First-principles data

the reaction cyclo[CCHCHCHCHCH]* → CHCHCHCHCCH* on Mo(111) by rev-vdW-DF2 (remark: this method missed its lab check) -> barrier height from the adsorbed reactant to the transition state 0.55 eV
CHNH2(ads) → CHNH(ads) + H(ads) on the Ni(111) surface by r2SCAN+rVV10//rev-vdW-DF2 (remark: the same calculation in rev-vdW-DF2 missed its lab check) -> barrier height from the adsorbed reactant to the transition state 1.03 eV
surface reaction CH3CH2C* → CH3CHC* + H* on the Ni-terminated δ-Ni2Si(100) surface (axes b < a < c) by RPBE//rev-vdW-DF2 -> barrier height from the adsorbed reactant to the transition state 0.41 eV
the reaction HBr* → Br* + H* on Si-terminated C54-TiSi2(111) precovered with 18.4 Si per nm², 1.36 nm² cell by RPBE//rev-vdW-DF2 (remark: the surface itself rearranges; the layer rearranges into a lower form than its reference; an adsorbed state may be short-lived; the layer is metastable; a lower path, on which other bonds change too, may exist) -> barrier height from the adsorbed reactant to the transition state 0.35 eV, reverse Ea relative to isolated adsorbed products 2.17 eV
the reaction AlFI* → AlF* + I* on Al/Rh-terminated RhAl(110) by r2SCAN+rVV10//rev-vdW-DF2 (remark: the same calculation in rev-vdW-DF2 missed its lab check; a pose with a barely broken bond is lower; DFT didn't follow the whole path; the top lies below the separated reactants or products) -> barrier height from the adsorbed reactant to the transition state -0.01 eV
H atom transfer from adsorbed AlH2Br to the Al-terminated Al3Ti(110) surface, leaving AlHBr* by r2SCAN+rVV10//rev-vdW-DF2 (remark: the same calculation in rev-vdW-DF2 missed its lab check) -> barrier height from the adsorbed reactant to the transition state 0.44 eV, apparent activation energy relative to the gas-phase reactant -1.76 eV
*RhCl(CO)2 → *Rh(CO)2 + *Cl on NH*-precovered Rh(111), 4.0 NH* nm⁻², simulation cell of 1.01 nm² in the surface plane by optB88-vdW//rev-vdW-DF2 (remark: the same calculation in rev-vdW-DF2 missed its lab check on clean surfaces' barriers) -> barrier height from the adsorbed reactant to the transition state 0.53 eV, apparent activation energy relative to the gas-phase reactant -2.91 eV, change in apparent activation energy relative to the clean surface, both measured from the gas phase 0.39 eV
Nb(CH3O)3* → Nb(CH3O)2* + CH3O* on Si-terminated NbSi2(10-12) by rev-vdW-DF2 (remark: this method missed its lab check; the surface itself rearranges) -> barrier height from the adsorbed reactant to the transition state 0.28 eV
breakdown of CHNCH2CH2N already adsorbed on Al/Ni-terminated NiAl(110) into NCH2CH2N* and CH* by optB88-vdW//rev-vdW-DF2 (remark: the same calculation in rev-vdW-DF2 missed its lab check) -> barrier height from the adsorbed reactant to the transition state 1.08 eV
the reaction CH3* → CH2* + H* on Si-terminated NiSi2(111) by RPBE//rev-vdW-DF2 -> barrier height from the adsorbed reactant to the transition state 2.03 eV
reaction Ir(MeCp)(chd)* → Ir(cyclo[C(CH2)CHCHCHCH])(chd)* + H* on Ir(211), chd: 1,3-cyclohexadiene by optB88-vdW//rev-vdW-DF2 (remark: the same calculation in rev-vdW-DF2 missed its lab check) -> barrier height from the adsorbed reactant to the transition state 1.57 eV, apparent activation energy relative to the gas-phase reactant -3.21 eV
H atom transfer from adsorbed TaH2 to the Si-terminated TaSi2(10-12) surface, leaving TaH* by rev-vdW-DF2 (remark: this method missed its lab check; the surface itself rearranges) -> barrier height from the adsorbed reactant to the transition state 0.57 eV
reaction Ru(EtCp)2* → Ru(cyclo[C(CH2CH3)CCHCHCH])(EtCp)* + H* on Ru(10-15) by r2SCAN+rVV10//rev-vdW-DF2 (remark: the same calculation in rev-vdW-DF2 missed its lab check; the barrier may be too low, as DFT didn't follow the whole path) -> barrier height from the adsorbed reactant to the transition state 0.62 eV, apparent activation energy relative to the gas-phase reactant -3.02 eV
surface step SiCl3OC(CH3)(CHC(CH3)(O))* → SiCl2OC(CH3)(CHC(CH3)(O))* + Cl* on the Si-terminated CoSi2(111) surface by rev-vdW-DF2 (remark: this method missed its lab check; a lower, chelated state may have been missed) -> barrier height from the adsorbed reactant to the transition state 1.04 eV
AlH(CH3)I* → AlH(CH3)* + I* step on the Al-terminated γ-TiAl(110) slab by RPBE//rev-vdW-DF2 -> barrier height from the adsorbed reactant to the transition state 0.07 eV, apparent activation energy relative to the gas-phase reactant -1.17 eV
dissociation of adsorbed cyclo[C(CH2CH3)(SiCl3)CHCHCHCH] into adsorbed EtCp and SiCl3 on the Ni/Si-terminated (111) surface of NiSi by RPBE//rev-vdW-DF2 (remark: a lower path, on which other bonds change too, may exist) -> barrier height from the adsorbed reactant to the transition state 1.57 eV, apparent activation energy relative to the gas-phase reactant 1.50 eV
reaction IrCp(CO)2* → Ir(cyclo[CCHCHCHCH])(CO)2* + H* on Al/Ir-terminated IrAl(110) by r2SCAN+rVV10//rev-vdW-DF2 (remark: the same calculation in rev-vdW-DF2 missed its lab check) -> barrier height from the adsorbed reactant to the transition state 0.62 eV, apparent activation energy relative to the gas-phase reactant -2.67 eV
reaction Ru(Me-amd)2* → Ru(CH3NC(CH3)NCH2)(Me-amd)* + H* on Al-terminated RuAl(100), Me-amd: N,N'-dimethylacetamidinate by RPBE//rev-vdW-DF2 (remark: the barrier may be too low, as DFT didn't follow the whole path) -> barrier height from the adsorbed reactant to the transition state 1.61 eV
breakdown of Co(CO)2 already adsorbed on Al/Co-terminated CoAl(110) into Co(CO)* and CO* by RPBE//rev-vdW-DF2 (remark: may include the slab's own magnetism) -> barrier height from the adsorbed reactant to the transition state 0.57 eV
F atom transfer from adsorbed WO2F2 to the Si-terminated (112) surface of tetragonal WSi2, leaving WO2F* by optB88-vdW//rev-vdW-DF2 (remark: the same calculation in rev-vdW-DF2 missed its lab check; the barrier may be too low, as DFT didn't follow the whole path) -> barrier height from the adsorbed reactant to the transition state 0.38 eV, apparent activation energy relative to the gas-phase reactant -2.68 eV
dissociation of adsorbed Ti(CH3)2 into adsorbed Ti(CH2)(CH3) and H on the N/Ti-terminated TiN(100) surface by rev-vdW-DF2 (remark: this method missed its lab check; the barrier may be too low, as DFT didn't follow the whole path; the top lies below the separated reactants or products) -> barrier height from the adsorbed reactant to the transition state 0.67 eV
O atom transfer from adsorbed MoOBr3 to the Si-terminated (112) surface of tetragonal MoSi2, leaving MoBr3* by optB88-vdW//rev-vdW-DF2 (remark: the same calculation in rev-vdW-DF2 missed its lab check; the saddle has no imaginary mode on a rigid slab; the saddle is mainly another motion than the bond's breaking; further bonds break past the saddle) -> barrier height from the adsorbed reactant to the transition state 0.14 eV
H atom transfer from adsorbed CH3OH to the Al-terminated Al3Ta(110) surface, leaving CH2OH* by optB88-vdW//rev-vdW-DF2 (remark: the same calculation in rev-vdW-DF2 missed its lab check) -> barrier height from the adsorbed reactant to the transition state 1.68 eV, apparent activation energy relative to the gas-phase reactant 0.92 eV
CHCHCCCH(ads) → CHCCCH(ads) + CH(ads) on IrSi(011) with Si termination, axes b < a < c by rev-vdW-DF2 (remark: this method missed its lab check) -> barrier height from the adsorbed reactant to the transition state 1.74 eV
reaction HI* → H* + I* on Al-terminated θ-CuAl2(001) precovered with 13.7 O per nm², simulation cell of 1.46 nm² in the surface plane by rev-vdW-DF2 (remark: this method missed its lab check on clean surfaces' barriers; the surface itself rearranges; the layer rearranges into a lower form than its reference; an adsorbed state may be short-lived; the layer has a lower arrangement that the search missed; the barrier may be far too high, as the path may not begin at the reactant's lowest pose; the saddle has no imaginary mode on a rigid slab; counts from the reactant's rearranged layer; the top may be too high, as its layer is in a higher form than the reactant's; may include a further rebuilding of the surface; the saddle is mainly another motion than the bond's breaking) -> barrier height from the adsorbed reactant to the transition state 0.96 eV
fragmentation CH2C(C)CH2(a) → CH2CC(a) + CH2(a) on (10-11)-oriented ε-TaN with nitrogen termination by rev-vdW-DF2 (remark: this method missed its lab check) -> barrier height from the adsorbed reactant to the transition state 1.47 eV
the reaction cyclo[CH2CH2CH2CHCH2CH2CHCH]* → cod* + H* on Si-terminated PtSi(011) (axes b < a < c), cod: 1,5-cyclooctadiene by optB88-vdW//rev-vdW-DF2 (remark: the same calculation in rev-vdW-DF2 missed its lab check) -> barrier height from the adsorbed reactant to the transition state 1.84 eV
the reaction SiFI3* → SiI3* + F* on Si-terminated Mo3Si(110) by rev-vdW-DF2 (remark: this method missed its lab check) -> barrier height from the adsorbed reactant to the transition state 1.62 eV, apparent activation energy relative to the gas-phase reactant -0.74 eV